In-Ga-Zn oxide (amorphous, 2:3:1 metal atomic ratio), Ga atom (neighbours O at 1.78, 1.85, 1.89 and 1.89 Å; nearest metal In at 3.09 Å; 2.41 Å from the defect) at an O vacancy (charge +1; the missing O was bonded to 1 In and 2 Ga; nearest metals In at 1.4 Å, Ga at 2.0 Å, Ga at 2.4 Å, In at 3.3 Å and Zn at 3.5 Å); HSE06 on r2SCAN geometries (remark: not checked against measurements; a learned potential made the glass; this method's Ga and In couplings were 30 to 70% too small in two measured radicals; the isotropic part lacks core polarization; this form is never the stable one in HSE06); isotropic hyperfine coupling a_iso of gallium-69: -13.3 MHz; ⁶⁹Ga principal hyperfine coupling (smallest in magnitude): -12.9 MHz; ⁶⁹Ga hyperfine tensor eigenvalue of second-largest magnitude: -13.2 MHz; principal ⁶⁹Ga hyperfine coupling constant of largest magnitude: -13.7 MHz
bare Mo(110) surface, C atom (in C10H9Ni; bonded to H and 2 C, and to Mo of the surface; one of 3 alike) of reacted NiCp2 (split into C10H9Ni (on Mo) and H (on Mo)), adsorption density 0.89 nm⁻²; r2SCAN ΔSCF on r2SCAN+rVV10 geometries (remark: not checked against measurements; other products may be lower); work-function-corrected C 1s binding energy shift vs. C with 4 bonded H neighbours in CH4 vapour (Φ of the adsorbate-free surface added): -2.37 eV; C 1s binding-energy shift excluding final-state relaxation, with the pre-adsorption surface work function added (reference: C bonded to 4 H in gas-phase CH4): 2.03 eV; final-state (FS) term of the C 1s CLS (ref. C bound to 4 H in CH4 gas, adsorbate-free surface WF added): -4.40 eV
otherwise H-covered Si(110), band of the bend of SiH bonded to three Si (4 modes per cell) at the reacting site after the step Br* + H* → HBr(g) (at two bonded surface atoms (Ge-Br and Ge-H)), 1.3 nm² cell; GGA-PBEsol (remark: not checked against measurements; the product may have lower forms; rough, from few k-points); infrared band strength per cell, summed over the two in-plane axes: 1200 km/mol
bare (010) β-Ga2O3, C atom (in C4H12N2Si; bonded to 3 H and N; C-N 1.50 Å) of reacted SiH(NMe2)3 (split into C4H12N2Si (on Ga and O), H (on Ga) and C2H6N (on Ga)), adsorption density 0.73 nm⁻²; PBEsol ΔSCF on r2SCAN+rVV10 geometries (remark: not checked against measurements; the surface is metastable, as it has a lower form; other products may be lower); chemical shift ΔEb of the C 1s core level relative to C with 3 H and one N as bonded neighbours in an isolated HSi(NMe2)3 molecule: 0.65 eV
wurtzite GaN, (Mn_Ga + Mg_Ga) complex, charge -1, spin 2, about Cs symmetry, nucleus: N with 1 Mn at 1.89 Å, 2 Ga at 1.92 Å and 1 Mg at 2.09 Å, 1.89 Å from the atom with the most spin; HSE06; spin-up minus spin-down p occupation in the atom's PAW sphere: -0.076 electrons
amorphous Si3N4 substrate covered with NH2 at 4.3 per nm² and NH at 4.3 per nm², etch step (*N)2SiF2 + HF(g) + HF(g) → (*N)SiF3 + *NH + HF(g) (HF breaking the Si-N back bond, with a second HF as the proton's relay; once the site has reacted with 1 HF), Si site with initial bond lengths Si-F 1.59, 1.61 Å and Si-N 1.73, 1.75 Å, breaking the 1.73 Å bond, 1.16 nm² cell; RPBE//r2SCAN+rVV10 (remark: not checked against measurements; its edge-sharing tetrahedra may be unusually reactive; one patch of a glass that a learned potential made; one site of one small amorphous model; the surface is metastable, as it has a lower form); E(separated products) − E(separated reactants): 0.42 eV; ΔE_rxn from isolated reactants to adsorbed products (before desorption): -0.04 eV
monoclinic HfO2(010) between TiN(001) electrodes, O atom (bonded to 4 Hf at 2.09 to 2.48 Å; 2.5 Å from the defect's centre; 4.2 Å into the monoclinic HfO2(010) from the electrode's outer plane) at an O vacancy (4.4 Å into the monoclinic HfO2(010) from the electrode's outer plane) in a stack; r2SCAN ΔSCF (remark: atoms' shifts narrowly missed their lab check; one small model of the interface; the stack has a lower, rebuilt form); O 1s chemical shift relative to the same atom in the absence of the defect: 0.14 eV
amorphous-phase GeSe, reaction Ge-Ge + HF → Ge-F + H-Ge of one molecule with one Ge-Ge bond, at the TS, representative 2.55 Å Ge–Ge bond, attacked Ge with 2 Se + 2 Ge neighbours, leaving Ge with 3 Se + 1 Ge neighbours at 105°, 115°, 132° to the bond; r2SCAN+rVV10 (remark: a learned potential made the glass); q_Bader(attacked Ge): 0.76 e; net atomic charge of the leaving Ge from Bader analysis: 0.60 e; partial charge (Bader) on the molecule's F: -0.77 e; Bader charge on the transferred H atom: 0.55 e
In-Ga-Zn oxide (amorphous, 3:2:1 metal atomic ratio), O atom (neighbours Zn at 1.98 Å (which has 4 O), In at 2.09 Å (5 O), In at 2.15 Å (5 O), In at 2.43 Å (5 O); 2.58 Å from the defect) at interstitial H (charge -1; as H on metal; nearest metals Zn at 1.8 Å, In at 1.8 Å, In at 2.7 Å, Zn at 3.3 Å and Zn at 3.3 Å); HSE06 ΔSCF on r2SCAN geometries (remark: not checked against measurements; a learned potential made the glass; usually not the lowest form at this charge; without the cell's charged background, about 0.2 eV higher per unit of positive charge); O 1s core-level binding energy shift relative to the O average in the defect-free film: -0.19 eV
the reaction CoCp2(g) + 2 SiH4(g) → CoSi2(s) + 5 C2H2(g) + 4 H2(g); ωB97M(2) with measured sublimation enthalpies and rev-vdW-DF2's formation energy of the solid (remark: the same calculation in ωB97M-V missed its lab check); ΔH(298 K) of reaction: 8.52 eV
Lu2Ni2Al (Immm); RPBE (remark: not checked against measurements); SF, summed over both spins: 22.8 Å⁻²; average carrier speed at the Fermi level: 4.80 ×10⁵ m/s; N(EF): 0.603 states/(eV atom)
fluorinated α-Al2O3 (0001) surface with an F coverage of 10.2 nm⁻², reaction Al* + 3 F* + SiCl4(g) → Al vacancy + AlF2Cl(g) + SiFCl3(g) at a top Al atom (originally bonded to 3 F and 3 O), reconstructed surface, 1.37 nm² cell; RPBE//r2SCAN+rVV10 (remark: r2SCAN+rVV10 missed its lab check on which materials etch; the surface has many rebuilt forms, and lower ones may exist); total reaction energy per atom removed: 2.51 eV
alpha-As2Te3 (C2/m), Er on As's site, on the 4i site with 6 Te neighbours at a mean 2.87 Å; DD-RSH-CAM (remark: this charge state isn't settled); Er–Te nearest-neighbour bond length for charge 0: 3.00 Å; distance of the Er atom from the lattice site, charge 0: 0.15 Å
amorphous silicon oxycarbide with 9% C and no H (modelled as Si42C10O64), reaction Si-O + H2S → Si-SH + H-O of one molecule with one Si-O bond, at one 1.68 Å bond picked for a low transition state, with the attacked Si bonded to 3 O and 1 C, and the leaving O to 2 Si at an angle of 125° to the bond; r2SCAN+rVV10 (remark: this method missed its lab check on reaction energies; the glass is a bond-switching model); ΔG_rxn (25 °C, each gas at 1 bar): -0.15 eV; ΔG_rxn (400 °C, each gas at 1 bar): 0.46 eV; ΔG_rxn (900 °C, each gas at 1 bar): 1.22 eV
Ga-doped polar orthorhombic Hf0.25Zr0.75O2 (Pca2₁) with Ga on 12.5% of cation sites and charge-compensating vacancies on 3.12% of O sites, zero stress, single Zr21Hf7Ga4O62 SQS, lowest-energy unconstrained switching path found, 32 f.u. reversed; r2SCAN+rVV10 (remark: the polar phase is strongly distorted); transition-state cell volume normalized per cation site: 33.07 Å3; calculated band gap (at the transition state): 3.99 eV
clean (0001) surface of hexagonal La2O3, surface O atom (bonded to 3 La, and to Hf of the adsorbate; 0.4 Å above the adsorbate-free surface's top heavy atom) beside intact adsorbed HfCl4, adsorption density 0.83 nm⁻²; HSE06 ΔSCF on r2SCAN+rVV10 geometries (remark: its lab check passed, but had no case like this; the substrate's O line converged slowly; a little less sure, as it converged slowly); O 1s CLS relative to the substrate component: 2.06 eV
lithium-doped ZnSe (F-43m) with a dopant concentration of 6.9×10²⁰ atoms/cm³ (3.12% of the zinc replaced), non-SOC calculation, ordered array of neutral impurities, host at its undoped r2SCAN lattice constants; HSE06 on r2SCAN geometries (remark: not checked against measurements); hole Fermi energy (Ev − EF) with the acceptors replaced by host atoms and their holes compensated by jellium: 0.151 eV
zinc atom replacing selenium in a free-standing 2H-WSe2 monolayer; dielectric-dependent range-separated hybrid r2SCAN; thermodynamically stable charge state with the Fermi level at mid-gap: 0.00 e; upper end of the range of stable charges: 1 e; most negative stable charge state: -1 e
bond scission of adsorbed CH2CHCH(CH2)O that gives CH2CHCHCH2* and O* on rhodium (100); harmonic transition-state theory on rev-vdW-DF2 (remark: this method missed its lab check on barriers); log10 kf(200 °C) in s⁻¹: 7.0; log10 kf(300 °C) in s⁻¹: 8.2; log10 kf(400 °C) in s⁻¹: 9.0; common logarithm of the rate constant of the back reaction in s⁻¹ per site, at 300 °C and unit coverages: -0.5
amorphous In-Ga mixed oxide with a molar In-to-Ga ratio of 2:1, In atom (bonded to 6 O; 2.66 Å from the defect) at interstitial H (charge +1; as a hydroxyl; nearest metals Ga at 2.2 Å, Ga at 2.5 Å, In at 2.7 Å, In at 2.8 Å and Ga at 2.8 Å); r²SCAN (remark: such values missed their lab check, which had only other elements; a learned potential made the glass); nuclear quadrupole interaction constant C_Q(¹¹⁵In): 219 MHz; quadrupolar asymmetry parameter ηQ: 0.85
initially bare Al(111), then modified (added O: 10.9 per nm²), recoil ejection of Al from the surface, kick along the outward normal to the Al atom, which has 9 Al-Al and 3 Al-O bonds to the surface and lies 0.68 Å below the highest atom, 0.83 nm² cell at 0 K, one trajectory after a recoil of 9.519 eV; r2SCAN molecular dynamics; normal translational energy En of Al at time 55.05 fs: 2.41 eV; normal translational energy En of Al at time 66.6 fs: 1.73 eV; normal translational energy En of Al at time 83.52 fs: 1.04 eV; normal translational energy En of Al at time 104.52 fs: 0.81 eV
As monovacancy near the interface of Al2O3-capped, In-terminated InAs(001), InAs side of interface 1 (upper cation-terminated (001) face, against Al2O3), 2.0 Å deep, coordinated by 4 In; HSE06 (remark: one site in one model; a nearby site is lower; a lower state of another sort isn't counted; includes a wider rearrangement of the stack; the defect moves or rebonds away from this site; not converged with the cell's size; this method missed its lab check); effective correlation energy U for defect charge q = +2: -0.36 eV
reaction Ru(cymene)(tmm)(g) + 14 HCHO(g) → Ru(s) + 7 C2H2(g) + 14 CO(g) + 17 H2(g), cymene: p-cymene, tmm: trimethylenemethane; CCSD(T) with measured sublimation enthalpies; ΔH(298 K) of reaction: 14.83 eV
In-Ga-Zn oxide (amorphous, 1:2:1 metal atomic ratio), In atom (bonded to 5 O at 2.07 to 2.19 Å), pristine structure from quench run 7; r²SCAN (remark: such values missed their lab check, which had only other elements; a learned potential made the glass; the sign means little, as η is near 1); nuclear quadrupole interaction constant C_Q(¹¹⁵In): 262 MHz; quadrupolar asymmetry parameter ηQ: 1